Formula & Symmetry & System & Theory & Result \\
\hline
LiTiSe2 & R-3m & on the lattice of LiCrSe2 & HSE06 & calculated energy gap 0.0 eV \\
Ge2C3 & Imm2, No. 44 & - & r2SCAN+rVV10 & ΔE_f 0.8 eV atom⁻¹ \\
WCo2Rh & I4/mmm, No. 139 & at 5 GPa & LAK & electronic density of states near the Fermi level (within about 0.4 eV) 0.631 states/eV per atom; highest spin moment of any atom 1.915 Bohr magnetons \\
TiPt2Se6 & C2/m, No. 12 & - & r2SCAN+rVV10 & ρ_calc 7.612 g/cm^3; ⟨d_NN⟩ 2.522 angstrom; length of lattice vector a 13.42 angstrom; b-axis lattice constant 3.674 angstrom; cell length c 8.335 angstrom; angle β between the conventional lattice vectors a and c 104.5 degrees \\